formula	system	method	remark	calculated mean energy of the second-lowest majority-spin Mn d level in the gap (above the valence band edge) [eV]	calculated bottom of the second-lowest majority-spin Mn d level in the gap (above the valence band edge) [eV]	calculated top of the second-lowest majority-spin Mn d level in the gap (above the valence band edge) [eV]	filling of the second-lowest majority-spin Mn d level in the gap [%]	share on Mn of the second-lowest majority-spin Mn d level in the gap [%]
4H-SiC (P63mc) with Mn on 2.78% of the Si sites (1.3×10²¹ cm⁻³)	periodic array of neutral dopants, site beside 4 C (quasi-cubic), at the undoped r2SCAN lattice, site symmetry 3m, no spin-orbit coupling	HSE06 on r2SCAN geometries	not checked against measurements; another form is close in energy, and other methods may prefer it	1.74	1.66	1.86	20	35